orthorhombic Ga₅P₃Te₃ (Pmm2) / r²SCAN+rVV10 / colour CIELAB (L*): 67 / colour CIELAB (a*): 0.00 / colour CIELAB (b*): -3 / colour CIELAB (C*): 3